When silver-doped ZrO2, antipolar orthorhombic phase (Pbca), 6.25% of cation sites doped, 4.69% of oxygen sites vacant as compensation (relaxed lattice parameters and positions (zero stress), one Zr30Ag2O61 SQS, no configurational averaging) is calculated with r2SCAN (remark: not checked against measurements), the energy relative to the monoclinic phase is 35.9 meV per formula unit.